According to HSE06, a Sn substitutional on Ge (SnGe) (site 4 of 5) in orthorhombic Ge5Si7 (Pmm2, no. 25) (10% Sn doping) has a lattice parameter a of 3.936 Å, a b lattice parameter of 3.941 Å, a c lattice constant of 16.71 Å, a doped-site bond distance d_avg, averaged over the 4 nearest neighbours of 2.552 Å and a relative variation of the volume per atom of 1.994 %.
According to PET-OMat-S (machine-learned potential), trigonal Al2B6N5P3 (P3m1, no. 156) has a shear modulus (VRH average) of 132.8 GPa, a VRH Young's modulus of 326.2 GPa, a C11 of 360.0 GPa, a C12 of 134.8 GPa, a C13 of 61.17 GPa and a C33 of 583.5 GPa.
According to HISS, a film with its surfaces parallel to the (100) planes of Ir2YP2 (ca. 8 Å thick, in the ordered crystal's own setting, outermost Ir sites occupied by Rh) has an electron work function of 4.31 eV.
At the TM level, tetragonal AlZnTi2 (P4/mmm, no. 123) shows a N(E) within ~0.4 eV of EF of 0.932 states/eV per atom.